| Compound | Symmetry | System | Theory | Magnetic moment per atom [μB/atom] |
|---|---|---|---|---|
| IrRh2Co9 | P-62m, no. 189 | ε_biax = +2.25% in the (0001) plane | DFT-PBE | 1.42 |
| Fe4Co | Fmmm, no. 69 | - | DFT-PBEsol | 2.19 |